1. amorphous indium gallium zinc oxide with an atomic ratio of In:Ga:Zn = 2:1:1, In atom (bonded to 6 O; 3.92 Å from the defect) at interstitial H (charge -1; as a hydroxyl; nearest metals Ga at 2.4 Å, In at 2.5 Å, In at 2.6 Å, Zn at 2.7 Å and In at 3.0 Å): r2SCAN meta-GGA (remark: such values missed their lab check, which had only other elements; a learned potential made the glass; it may ionize in a larger cell; metals trap two of the electrons, and in HSE06 such forms are almost never as stable as charge +1) QCC C_Q for In-115 -226 MHz, electric field gradient asymmetry parameter 0.75
2. amorphous-phase GaF3, reaction Ga* + F* + Hacac(g) → Ga(acac)* + HF(g) at a top Ga atom (originally bonded to 5 F), 1.39 nm² cell: r²SCAN+rVV10 (remark: not checked against measurements; one site of one small amorphous model) reaction energy of the ligand's uptake -0.98 eV
3. amorphous ternary oxide containing indium and gallium in a mole ratio of 1 to 2, O atom (bonded to 2 In and 2 Ga at 1.89 to 2.24 Å), defect-free, quenched sample 2: r²SCAN with semicore states (remark: such values missed their lab check; a learned potential made the glass; the sign means little, as η is near 1) C_Q(¹⁷O) 2.41 MHz
4. corundum (aluminum(III) oxide), substitutional Ge impurity at the Al site, in its lowest form at each charge: r2SCAN meta-GGA (remark: not checked against measurements) V_rel (q = +1, E_F = VBM) 1.8 Å^3, Ω_rel for q = +1 with E_F at the conduction-band minimum 9.8 Å^3, dΔE_f/dε for (001) in-plane biaxial strain (positive in tension), q = +1, ε_F = 0 at the VBM 35 meV/%, dE^f/dε under [100] uniaxial tension, charge state +1, E_F = E_V 12 meV/%
5. wz-AlN with a cation-site Sc concentration of 8.33%, (0001) film at -1% biaxial strain, one quasi-random Al44Sc4N48 cell, uniform polarization reversal through the layered hexagonal structure: DFT-LDA (remark: the same calculation in r2SCAN+rVV10 missed its lab check; real films switch at far lower fields) intrinsic coercive field from max. dE/dP along the path, forward switching 37.9 MV/cm, backward-switching intrinsic E_c, from the steepest gradient of the energy–polarization path 38.0 MV/cm
6. an adlayer of SiH3 on Si-terminated MnP-type RhSi(011) (axes b < a < c), 1.58 nm² cell: optB88-vdW//rev-vdW-DF2 (remark: not checked against measurements) mean formation energy per adsorbate at 2.5 per nm², against SiH4(g) and H2(g) -1.02 eV, mean formation energy per adsorbate at 3.8 per nm², against SiH4(g) and H2(g) -0.94 eV, mean formation energy per adsorbate at 5.1 per nm², against SiH4(g) and H2(g) -0.86 eV, mean formation energy per adsorbate at 6.3 per nm², against SiH4(g) and H2(g) -0.76 eV, mean formation energy per adsorbate at 7.6 per nm², against SiH4(g) and H2(g) -0.66 eV, mean formation energy per adsorbate at 10.1 per nm², against SiH4(g) and H2(g) -0.37 eV
7. zirconium monosilicide (Cmcm), randomly distributed substitutional Si on Zr sites, 6.2 per 100 lattice sites, or 12% of the Zr sites: DFT (PBEsol) (remark: many defects may have changed form on relaxing; not fully relaxed) shortest Zr–Zr distance 3.25 Å, d_min(Zr–Si) 2.65 Å, shortest Si–Si distance 2.27 Å
8. (101)-oriented α-cristobalite SiO2 with a single-silanol surface concentration of 4.9 × 10¹⁴ cm⁻², intact adsorbed PF5, coverage 0.61 per nm²: r²SCAN on r²SCAN+rVV10 geometries (remark: at best metastable, as a reacted form is lower) vacuum level (VL) shift due to the adsorbate, referenced to the adsorbate-free surface 0.47 eV